amorphous-phase MgSiO<sub>3</sub>, reaction Si-O + HF → Si-F + H-O of one molecule with one Si-O bond, at one 1.61 Å bond picked as typical, with the attacked Si bonded to 4 O, and the leaving O to 2 Si and 1 Mg at angles of 126° and 130° to the bond
functional: r2SCAN on r2SCAN+rVV10 geometries
remark: not checked against measurements; a learned potential made the glass; other bonds change too; the search is unsure in glasses with a metal
energy of the molecule beside the bond before it reacts (relative to the free gas and the empty glass): -0.07 eV

GaN(10-10) with Ga-NH<sub>2</sub> and N-H surface groups, one on each top Ga and N atom, reaction N-H* + MoO2Cl2 → N-MoO2Cl* + HCl (first ligand exchange), 0.99 nm² cell
functional: transition-state theory on RPBE//r2SCAN+rVV10
remark: r2SCAN+rVV10 missed its lab check on barriers; a higher saddle may lie on the way; the products lie above the transition state
log10 of the rate constant of crossing the barrier in s⁻¹ (from the adsorbed state, 100 °C): 6.5
log10 of the rate constant of crossing the barrier in s⁻¹ (from the adsorbed state, 200 °C): 7.7
log10 of the rate constant of crossing the barrier in s⁻¹ (from the adsorbed state, 300 °C): 8.5
log10 of the rate constant of crossing the barrier in s⁻¹ (from the adsorbed state, 400 °C): 9.0

isolated Al adatom at the A step of stepped Cu(111) (square microfacet)
functional: RPBE
remark: the same calculation in r2SCAN+rVV10 missed its lab check on barriers
hopping barrier on the upper terrace: 0.037 eV
hopping barrier along the step's foot: 0.314 eV
barrier for descending the step by a hop, from its upper edge: 0.401 eV
Ehrlich-Schwoebel barrier by a hop (descent saddle less terrace saddle): 0.347 eV
barrier for descending the step by exchange, from its upper edge: 0.093 eV
Ehrlich-Schwoebel barrier by exchange (descent saddle less terrace saddle): 0.039 eV

gaseous Zr(OtBu)2, name: bis(tert-butoxo)zirconium
functional: PBE0-D3(BJ)//ωB97X-D3(BJ)
electronic energy of the triplet relative to the singlet: 0.01 eV

amorphous InGaZnO4, In atom (with a share of the trapped electrons; neighbours O at 2.16, 2.17, 2.19 and 2.23 Å; nearest metal In at 2.81 Å; 1.52 Å from the defect) at an O vacancy (charge 0; the missing O was bonded to 3 In and 1 Zn; nearest metals In at 1.5 Å, In at 2.0 Å, In at 2.4 Å, Zn at 2.5 Å and Zn at 3.1 Å)
functional: r2SCAN
remark: a learned potential made the glass
gain of s electrons in the atom's sphere (relative to the same atom without the defect): 0.13

HfO<sub>2</sub> (P2<sub>1</sub>/c), baddeleyite structure, axes a < b < c, β = 100°, in shear on (110) along [001], other stresses relaxed
functional: r2SCAN
true shear stress (at 13.6% shear strain): 11.1 GPa

interstitial N<sub>2</sub> molecule in 2:3:1 amorphous In-Ga-Zn oxide (ratio In:Ga:Zn), at a site beside a void where it rests at charge 0 as an N2 molecule, with N bonded to no metal, and N bonded to no metal, Fermi level at the conduction band minimum, against N2 gas
functional: DD-PBE0
remark: a learned potential made the glass; not checked against measurements; without dispersion; one site in one model
formation energy (charge 0): 0.20 eV

dissociation of adsorbed HF into adsorbed F and H on Mo(110) with 11.6 preadsorbed C atoms per nm², 1.12 nm² cell
functional: r2SCAN+rVV10//rev-vdW-DF2
remark: the same calculation in rev-vdW-DF2 missed its lab check on clean surfaces' barriers; the surface itself rearranges; the layer rearranges into a lower form than its reference; the layer has a lower arrangement that the search missed; counts from the reactant's rearranged layer; the search may have missed a lower arrangement of the layer; may include a further rebuilding of the surface
reverse activation barrier from the separately adsorbed products: 2.38 eV

hydroxylated β-Ga<sub>2</sub>O<sub>3</sub>(010) (5.8 terminal + 5.8 bridging OH per nm²) with adsorbed HCl, coverage 0.73 per nm², intact
functional: RPA+rSE@PBEsol//r2SCAN+rVV10
remark: not checked against measurements; at best metastable, as a reacted form is lower in r2SCAN+rVV10
adsorption energy (negative if bound): -0.39 eV

α-quartz SiO<sub>2</sub> (P3<sub>2</sub>21), C-Sn pair (CO–SnSi), charge +1, spin 1/2, about C1 symmetry, nucleus: O with 1 C at 1.36 Å and 1 Si at 1.68 Å, 1.36 Å from the atom with the most spin
functional: HSE06
remark: this charge is never the stable one
isotropic ¹⁷O hyperfine coupling a: -8.76 MHz
axial ¹⁷O hyperfine coupling b (A∥ = a + 2b): -18.8 MHz
quadrupole coupling eQVzz/h of ¹⁷O: -9.93 MHz
field-gradient asymmetry η: 0.27
net spin on the atom (in its Voronoi cell): 0.102 electrons
net s spin on the atom (in its PAW sphere): 0.001 electrons

bare MgO(100), etch step *Mg + *OH + HF(g) → *Mg-F + H2O(g) (HF turning OH into H2O; once the site has reacted with 1 HF), 1.41 nm² cell
functional: RPBE//r2SCAN+rVV10
remark: not checked against measurements
adsorption energy before reaction (negative if bound): -0.84 eV
reaction energy (from the separated reactants to the separated products): -0.48 eV

Ni(111) with adsorbed CH<sub>3</sub>N(C)CH<sub>2</sub>CN(CH)CH<sub>3</sub>
functional: rev-vdW-DF2
net Bader charge on the adsorbate: -0.71 e
work function change on adsorption (one adsorbate per 0.85 nm²): -1.90 eV
highest harmonic wavenumber of the adsorbate: 3039 cm-1

the gas-phase dissociative ionization e⁻ + MeSH → CH2SH⁺ + H + 2 e⁻, parent molecule: methanethiol
functional: ωB97M-V//ωB97X-D3(BJ)
remark: not checked against measurements
thermochemical threshold energy at 0 K: 11.52 eV

a-In–Ga–Zn–O with cation ratio In:Ga:Zn = 1:1:4, In atom (bonded to 5 O; 3.78 Å from the defect) at an O vacancy (charge +2; the missing O was bonded to 1 In and 3 Zn; nearest metals In at 1.6 Å, Zn at 2.5 Å, Zn at 2.5 Å, Zn at 2.7 Å and Ga at 3.0 Å)
functional: LAK on r2SCAN geometries
remark: such values missed their lab check, which had only other elements; a learned potential made the glass
quadrupole coupling C_Q of ¹¹⁵In: 161 MHz

(111)-oriented bixbyite Y<sub>2</sub>O<sub>3</sub> with a clean surface, reaction Y* + Ga(CH3)3(g) → [1 Ga in Y's place]* + Y(CH3)3(g) at a top Y atom (originally bonded to 5 O), 1.94 nm² cell
functional: r2SCAN+rVV10
remark: not checked against measurements
reaction energy of the conversion: 5.67 eV

clean Ru(0001) surface, surface Ru atom (bonded to 9 Ru, and to Si and I of the adsorbate; 0.1 Å above the adsorbate-free surface's top heavy atom) beside reacted SiI4 (split into Si (on Ru) and 4 × I (on Ru)), coverage 0.99 per nm²
functional: PBEsol ΔSCF on r2SCAN+rVV10 geometries
remark: its lab check passed, but had no case like this; other products may be lower
core-level Ru 3d5/2 binding energy (from the Fermi level, calibrated to one measured line): 279.69 eV
core-level Ru 3d5/2 binding-energy shift (relative to the substrate's own line): -0.30 eV